First-principles data

With HSE06 hybrid DFT, we obtain for ZrMoO4 [No. 12] a theoretical bandgap of 0.67 eV.

Calculations on interstitial Zn in Gd3AlO6 [No. 36] with r2SCAN meta-GGA yield a single-atom zinc binding energy in the host of -4.68 eV, an insertion voltage for a single Zn atom of -2.34 V, a volume change on inserting one Zn atom of 16.1 Å^3 and a difference in total cell magnetic moment (with minus without one interstitial Zn atom) of 0.00 μB.

Calculations on the (001) surface of W3Si4 [I4/mmm] with r2SCAN meta-GGA yield a surface energy γ of 2.61 J m-2.

Calculations on Co2Nb4Se13 [C2/m] with r²SCAN+rVV10 yield an exfoliation energy of 21.49 meV/Å^2.

Calculations on Al4SnC4 [No. 186] with HSE06 hybrid DFT yield a theoretical min. direct gap of 2.39 eV and a theoretical band-gap energy (incl. SOC) of 1.43 eV.

Calculations on BeSnP2 [I-42d] with G0W0 with spin-orbit coupling yield a theoretical bandgap of 1.79 eV.

With r2SCAN meta-GGA, we obtain for Hf8Nb24C31F [Pm-3m] (no spin) a heat of formation of -0.80 eV/atom.

Calculations on Bi3InSn2Se8 [No. 12] with r²SCAN+rVV10 yield a V/N of 27.6 Å^3/atom.

Calculations on Ba2Sb2O7 [No. 74] with the study of doping limits (r²SCAN, against HSE06's band edges) yield an n-type doping limit below the CBM of -0.69 eV and a p-type dopability limit above the valence band edge of 0.95 eV.

With r2SCAN meta-GGA, we obtain for a MnFe4(113) slab [No. 69] an electron work function of 4.31 eV.

With r²SCANh, we obtain for La7Cu16ZrO32 [No. 1] a theoretical bandgap of 1.08 eV.

Calculations on AgInSiSe4 [No. 82] with r²SCAN+rVV10 yield a theoretical bandgap of 1.67 eV.